DFT results

Crystal, Symmetry, System, Method, "Formation energy of a 5 nm particle, from slabs that a learned potential relaxed and DFT didn't [eV per atom]"
EuCuSeF, P4/nmm, -, "r2SCAN, with faces that a learned potential relaxed and DFT didn't", -2.108
tetragonal Nd2AlO3N, "I4mm, #107", -, "r2SCAN, with faces that a learned potential relaxed and DFT didn't", -2.875
rhombohedral samaria, "R-3c, #167", -, "r2SCAN, with faces that a learned potential relaxed and DFT didn't", -3.526
Y2B2Cl, P-6m2, face: (0 0 1), "r2SCAN, with faces that a learned potential relaxed and DFT didn't", -0.952
monoclinic BaPd(SeO3)2, "C2/m, #12", -, "r2SCAN, with faces that a learned potential relaxed and DFT didn't", -1.312
trigonal CsZr2AsTe2, "P-3m1, #164", face: (0 0 1), "r2SCAN, with faces that a learned potential relaxed and DFT didn't", -1.111
trigonal CsLiZn2Sb2, "P-3m1, #164", face: (0 0 1), "r2SCAN, with faces that a learned potential relaxed and DFT didn't", -0.378
orthorhombic Ce2SnS5, "Pbam, #55", -, "r2SCAN, with faces that a learned potential relaxed and DFT didn't", -1.548
Zr2Si2TeS, P4mm, face: (0 0 1), "r2SCAN+rVV10, with faces that a learned potential relaxed and DFT didn't", -0.960
ZnO, P63mc, -, "r2SCAN, with faces that a learned potential relaxed and DFT didn't", -1.468
rhombohedral YCuOS, "R-3m, #166", -, "r2SCAN, with faces that a learned potential relaxed and DFT didn't", -2.163
hexagonal europium(III) fluoride, "P63/mmc, #194", -, "r2SCAN, with faces that a learned potential relaxed and DFT didn't", -3.889